Computed values

At the AM05 level, Co2ZrSi2 (space group I4/mmm) (remark: doubtful: it includes the strain energy of another functional's geometry) shows a heat of formation of -0.91 eV/atom. At the DFT (PBE) level, a two-dimensional crystal of InSbS3 shows a heat of formation of -0.39 eV/atom. At the DFT (PBEsol) level, In8CdAu (space group C222, No. 21) shows a ρ_calc of 8.132 g/cm³, an average nearest-neighbor distance ⟨dNN⟩ of 2.845 Å, a lattice parameter along the a axis of 6.572 Å, a length of lattice vector b of 11.77 Å, a c lattice constant of 6.485 Å and an average of the 4 shortest interatomic distances from the In site of 2.957 Å. At the PBE+U level, CrSnO3 (space group P21/m, No. 11) shows a magnetic moment of 0.60 μB/atom. At the r²SCAN+rVV10 level, NiMgPCl (space group I-4m2, No. 119) shows a calculated electronic band gap of 0.00 eV. At the EAM (force field) level, Al3Co (space group Pm-3m, No. 221) (uniaxial strain ε = -1.2% along [111]) shows a lowest optical phonon frequency at Γ (imaginary shown as negative) of -25.82 cm-1. At the rev-vdW-DF2 level, InZnScO4 (space group R3m, No. 160) ((0001) plane strained biaxially by +1%) shows a strain-induced change in total energy of 2.265 meV atom⁻¹ and a mean in-plane stress (negative in compression) of 2.924 GPa. According to DFT (PBE), HfZrSi2O8 (space group Pm) has a V/N of 11.1 Å³/atom. At the PET-OMat-S (machine-learned potential) level, AlGa4In3As8 (space group Pm, No. 6) (+2% biaxial strain parallel to (001), zero out-of-plane strain) shows a strain-induced change in total energy of 7.946 meV atom⁻¹ and a mean in-plane stress (negative in compression) of 2.370 GPa. At the HSE06@PBE level, Sn2HfGeO8 (space group Cmm2, No. 35) (uniaxial strain ε = +3% along [100]) shows a calculated Eg^dir of 3.617 eV. According to DFT (PBEsol), W3GeSi5 (space group Fmm2, No. 42) (at 10 gigapascals) has a calculated electronic band gap of 0.00 eV. According to PW91, cubic TiBaO3 (space group Pm-3m, No. 221) has a calculated Eg^dir of 1.886 eV. Experiment gives TiBaO3 (Pm-3m) a band gap of 3.41 eV (thermal gap from high-temperature equilibrium conductivity (above 600 C), conductivity minimum vs PO2).